Simulation summary

vdW-DF-cx gives Zn4TeSe3 in P-43m, cubic a hole mass (harmonic mean over directions) of 0.210 m_e, a shear modulus (Hill average) of 22.70 GPa, a Young's modulus (Hill average) of 60.39 GPa, a highest zone-centre vibration of the computed cell of 212.9 cm⁻¹, an energy of mixing from ZnSe and ZnTe in the F-43m structure of 17.19 meV/atom and a Poisson's ratio (Hill average) of 0.330.
Experimentally, ZnS (phase not stated) has an electron mobility of 165 cm²/(V s) (300 K, undoped). Experimentally, ZnS (wurtzite, P63mc) has an electron mobility of 165 cm²/(V s) (along c, drift mobility). Experimentally, ZnS (α, wurtzite, P63mc) has an electron mobility of 165 cm²/(V s) (in the basal plane). Experimentally, ZnS (β, zincblende, F-43m) has a hole mobility of 10 cm²/(V s). PBEsol on HSE06 bands with spin–orbit coupling predicts that wurtzite ZnS in P63mc, hexagonal has an electron mobility at 300 K (mean over directions) of 457.2 cm²/(V s), an electron mobility at 300 K (in the basal plane) of 450.3 cm²/(V s), an electron mobility at 300 K (along c) of 471.0 cm²/(V s), an electron mobility at 300 K (in the strained plane, on average) of 450.3 cm²/(V s), an electron mobility at 300 K (normal to the strained plane) of 471.0 cm²/(V s) and a hole mobility at 300 K (mean over directions) of 40.95 cm²/(V s).